Simulation summary

crystal  space group  system  method  remark  e²qQ/h of ⁴⁷Ti [MHz]
rutile TiO2  P4_2/mnm  H interstitial defect (H_i), charge 0, spin 1/2, about C1 symmetry, nucleus: Ti with 6 O at 1.90 to 2.01 Å, 3.56 Å from the atom with the most spin  r²SCAN on HSE06 geometries  not checked against measurements  -15.1
monoclinic HfO2  -  Ti interstitial defect (Ti_i), charge +3, spin 1/2, about C1 symmetry, nucleus: Ti with 6 O at 1.89 to 2.67 Å and 2 Hf at 2.57 to 2.69 Å, part of the defect and with the most spin  DD-PBE0 on HSE06 geometries  not checked against measurements  97.1